HISS run on α-Al2O3 [No. 167], niobium-on-aluminum substitution, net spin moment: 2 μB for charge 0, 3 μB for charge -1 (remark: this method missed its lab check) finished: (0/−) defect level above the top of the valence band = 6.85 eV, (0/−) defect level below the bottom of the conduction band = 2.60 eV